DFT results

ordered Zn0.75Cd0.25S0.5Se0.25Te0.25 (Cm), +1.5% biaxial strain in (001), no Poisson relaxation / HSE06@PBE / theoretical bandgap: 1.2 eV